First-principles data

AlB3N4 [No. 44], at p = 1 GPa; PBE+D3(BJ); longest distance from B to its first shell of neighbours: 1.570 Å; change in volume: -2.935 %